Calculated properties

Crystal & Symmetry & Method & V/N [A^3/atom] \\
\hline
SnLiCsN$_{2}$ & P$\bar{4}$m2 & PET-OMat-S (machine-learned potential) & 19.8 \\
ZnHgCdTe$_{3}$ & P3m1 & MS2 & 32.1 \\